{"formula": "MoO2Cl2 adsorbed on GaN(0001), with NH2 on three in four of the top Ga atoms and NH3 on the rest", "case": "coverage 0.95 per nm², intact", "xc": "r2SCAN+rVV10", "remark": "the slab has an unscreened polarization field", "E_def,surf [eV]": 0.73, "molecular deformation energy on adsorption [eV]": 0.97, "E_int between the deformed adsorbate and surface [eV]": -2.38, "E_c^nl contribution to E_ads [eV]": -0.37, "change in zero-point energy upon adsorption [eV]": 0.02, "highest adsorbate harmonic frequency [cm⁻¹]": 998}
{"formula": "adsorbed SiH4 on amorphous SiO2 at an OH coverage of 4.1 groups per nm²", "case": "molecular adsorption, coverage 0.69 nm⁻²", "xc": "r2SCAN+rVV10", "remark": "one small patch, and a learned potential made the glass; the surface is metastable, as it has a lower form", "E_def,surf [eV]": 0.00, "molecular deformation energy on adsorption [eV]": 0.00, "E_int between the deformed adsorbate and surface [eV]": -0.33, "E_c^nl contribution to E_ads [eV]": -0.18, "change in zero-point energy upon adsorption [eV]": 0.04, "highest adsorbate harmonic frequency [cm⁻¹]": 2251}
{"formula": "AlMe2(OiPr) adsorbed on fluorinated monoclinic HfO2(001), with 7.6 bridging F per nm²", "case": "molecular adsorption, coverage 0.95 nm⁻²", "xc": "r2SCAN+rVV10", "remark": "one of several forms of this termination; the surface is metastable, as it has a lower form", "E_def,surf [eV]": 0.63, "molecular deformation energy on adsorption [eV]": 0.92, "E_int between the deformed adsorbate and surface [eV]": -4.50, "E_c^nl contribution to E_ads [eV]": -0.57}
{"formula": "BCl3/(2×1)-O/W(110) with half a monolayer of threefold-site O", "case": "molecular adsorption, coverage 0.88 nm⁻²", "xc": "r2SCAN+rVV10", "remark": "at best metastable, as a reacted form is lower in r2SCAN+rVV10", "E_def,surf [eV]": 0.74, "molecular deformation energy on adsorption [eV]": 2.11, "E_int between the deformed adsorbate and surface [eV]": -3.85, "E_c^nl contribution to E_ads [eV]": -0.52, "change in zero-point energy upon adsorption [eV]": 0.02, "highest adsorbate harmonic frequency [cm⁻¹]": 964}
{"formula": "SiMe3(NHSiMe3) adsorbed on bare β-Mo2N(001)", "case": "molecular adsorption, coverage 0.69 nm⁻²", "xc": "r2SCAN+rVV10", "remark": "the surface is metastable, as it has a lower form; at best metastable, as a reacted form is lower in r2SCAN+rVV10", "E_def,surf [eV]": 0.17, "molecular deformation energy on adsorption [eV]": 0.59, "E_int between the deformed adsorbate and surface [eV]": -2.08, "E_c^nl contribution to E_ads [eV]": -0.90}
{"formula": "TiF4 adsorbed on the clean TiN(100) surface", "case": "molecular adsorption, coverage 0.86 nm⁻²", "xc": "r2SCAN+rVV10", "E_def,surf [eV]": 0.65, "molecular deformation energy on adsorption [eV]": 3.56, "E_int between the deformed adsorbate and surface [eV]": -7.87, "E_c^nl contribution to E_ads [eV]": -0.42, "change in zero-point energy upon adsorption [eV]": 0.03, "highest adsorbate harmonic frequency [cm⁻¹]": 700}
{"formula": "CoCp(CO)2 adsorbed on hydroxylated α-Al2O3(0001), with 15.3 bridging OH per nm²", "case": "molecular adsorption, coverage 0.73 nm⁻²", "xc": "r2SCAN+rVV10", "E_def,surf [eV]": 0.04, "molecular deformation energy on adsorption [eV]": 0.01, "E_int between the deformed adsorbate and surface [eV]": -0.88, "E_c^nl contribution to E_ads [eV]": -0.43}
{"formula": "pyridine adsorbed on bare Ge(100), with buckled dimers (p(2×2))", "case": "molecular adsorption, coverage 0.78 nm⁻²", "xc": "r2SCAN+rVV10", "E_def,surf [eV]": 0.13, "molecular deformation energy on adsorption [eV]": 0.04, "E_int between the deformed adsorbate and surface [eV]": -1.72, "E_c^nl contribution to E_ads [eV]": -0.30}